{"formula": "tetragonal In2P3S12Sc", "sg": "#82", "xc": "r2SCAN+rVV10", "remark": "without LO-TO splitting", "top optical phonon [cm⁻¹]": 564}
{"formula": "C15 Al2Sc", "xc": "r²SCAN", "phonon-limited resistivity at 300 K along the best direction in r2SCAN [μΩ cm]": 16.23, "ratio of the highest to the lowest resistivity by direction in r2SCAN": 1, "phonon-limited resistivity at 77 K by Ziman's formula in r2SCAN [μΩ cm]": 1.46, "rise of the phonon-limited resistivity with temperature at 300 K in r2SCAN [% per K]": 0.397, "Drude lifetime of the electrons at 300 K in r2SCAN [fs]": 17.3, "plasma energy in r2SCAN [eV]": 4.17}
{"formula": "cubic HgPb7Pd4", "sg": "#215", "xc": "r²SCAN", "width of the hyperbolic range of photon energy [eV]": 0.00, "chroma C*": 10, "lightness L*": 90, "redness a*": -1, "yellowness b*": 10, "least plasma energy over polarisations [eV]": 5.25}
{"formula": "orthorhombic InO14P4Sb", "sg": "#33", "xc": "HSE", "calculated band gap [eV]": 5.42}